Crystal & Space group & System & Method & Remark & Result & observed \\
\hline
MoCaO3 & Imma, orthorhombic & - & r2SCAN+rVV10 & - & density 5.15 g/cm³; cohesive energy 6.00 eV/atom; states at Fermi level 0.311 per eV per atom & MoCaO3 (perovskite type, Pnma): density = 5.171 g/cm³ (X-ray cell volume) \\
MoSiO5 & P21, monoclinic & - & r2SCAN+rVV10 & - & computed band gap 2.3 eV & - \\
Cu5MoO4 & P-1 & - & DFT-r2SCAN & - & volume 12 Å³/atom & - \\
NbCo2Pt & I4/mmm & double counting: fixed, kelvin: 600 & r2SCAN+DMFT at 600 K with a fixed double counting & - & magnetic ions' share of the states at the poorer edge of the gap by DMFT, taken as 0 if there is no gap or a wide band sets it 0.00 % & - \\
Nb2Fe3Cu & P63/mmc & - & DFT-r2SCAN & - & volume 13 Å³/atom & - \\
Cr3Pt3Tb2Te6 & P-3m1, trigonal & - & DFT-r2SCAN & 4f moments left out; the magnetic order is undecided & largest atomic moment 3.68 μB; magnetisation 0.16 T; size of the spin polarisation at Fermi level 8 %; lead of parallel spins over the best other order -364 meV per magnetic atom & - \\
FeSiB & C2/m, monoclinic & - & DFT-r2SCAN & - & density 5.25 g/cm³; energy above competing phases 58 meV/atom; cohesive energy 5.35 eV/atom; states at Fermi level 0.09 per eV per atom & - \\
Sn2W3 & P-3m1, trigonal & - & DFT-r2SCAN & - & formation energy 0.1 eV/atom & - \\
Nb2S5 & P21/m, monoclinic & - & DFT-r2SCAN & - & volume 20 Å³/atom & - \\
MgFeAs & P4/nmm & - & DFT-PBEsol & - & volume 15 Å³/atom & - \\
PtMn2 & Immm, orthorhombic & - & DFT-r2SCAN & - & formation energy -0.6 eV/atom & - \\
SrNi5 & Pnma & - & DFT-r2SCAN & - & largest atomic moment 0.71 μB; magnetisation 0.36 T; size of the spin polarisation at Fermi level 64 %; lead of parallel spins over the best other order 12 meV per magnetic atom & - \\
Fe22Ni7O40 & P2, monoclinic & - & r2SCAN+U & - & largest atomic moment 3.97 μB; magnetisation 0.00 T; lead of parallel spins over the best other order -220 meV per magnetic atom & - \\
wolframite nickel tungstate & - & - & r2SCAN+U & - & computed band gap 3.1 eV & band gap = 2.97 eV (wolframite) \\
Cr2Si & I4/mcm, tetragonal & - & DFT-r2SCAN & the magnetic order is undecided & net magnetic moment 0.2 μB/atom & - \\
Nd2PdPb & Pnma & - & DFT-r2SCAN & 4f moments left out; the magnetic order is undecided & largest atomic moment 0.18 μB; magnetisation 0.00 T; size of the spin polarisation at Fermi level 0.00 %; lead of parallel spins over the best other order -4 meV per magnetic atom & - \\
Ga2Ni2Cr & P2/m, monoclinic & - & DFT-r2SCAN & - & density 7.51 g/cm³; energy above competing phases 30 meV/atom; cohesive energy 3.99 eV/atom; states at Fermi level 0.35 per eV per atom & - \\
Ru3YP4 & P21/m, monoclinic & - & r2SCAN+rVV10 & the magnetic order is undecided & largest atomic moment 0.15 μB; magnetisation 0.01 T; size of the spin polarisation at Fermi level 19 % & - \\
TiSc3N4 & Cmmm, orthorhombic & - & DFT-r2SCAN & - & net magnetic moment 0.0 μB/atom & - \\
TiScMnO5 & Pnma, orthorhombic & - & r2SCAN+U & - & density 3.90 g/cm³; energy above competing phases 34 meV/atom & - \\
PtSi2O6 & C2 & - & DFT-r2SCAN & - & volume 14 Å³/atom & - \\
V5Ba2As5 & I4/m, tetragonal & - & DFT-r2SCAN & - & largest atomic moment 1.36 μB; magnetisation 0.00 T; size of the spin polarisation at Fermi level 0.00 % & - \\
CaMgSc2Ti5V6N15 & C2 & - & DFT-r2SCAN & - & volume 10 Å³/atom & - \\
GaZn2SbN4 & I-4, tetragonal & - & DFT-r2SCAN & - & volume 12 Å³/atom & - \\
MoPtMgO6 & P21/m, monoclinic & - & DFT-r2SCAN & - & net magnetic moment 0.0 μB/atom & - \\
Al3BC3 & P63/mmc, hexagonal & - & DFT-r2SCAN & - & shear modulus 62 GPa; Young's modulus 166 GPa & Al3BC3 (phase not stated): shear modulus = 64 GPa (ceramic), Young's modulus = 163 GPa (ceramic) \\
RhMn2Te6 & P-31m, trigonal & - & r2SCAN+rVV10 & - & largest atomic moment 3.61 μB; magnetisation 0.00 T; size of the spin polarisation at Fermi level 0.00 %; lead of parallel spins over the best other order -9 meV per magnetic atom & - \\
Sr2MoO5 & Pnma & - & DFT-r2SCAN & - & formation energy -2.8 eV/atom & - \\
Sc4O5 & I4/m, tetragonal & - & DFT-r2SCAN & - & net magnetic moment 0.0 μB/atom & - \\
GaNi & P213, cubic & - & DFT-PBEsol & - & bulk modulus 166 GPa & - \\
Zn2ZrO4 & P4122 & - & DFT-r2SCAN & - & net magnetic moment 0.0 μB/atom & - \\
Ge3Sb4 & Pm & - & r2SCAN+rVV10 & - & volume 28 Å³/atom & - \\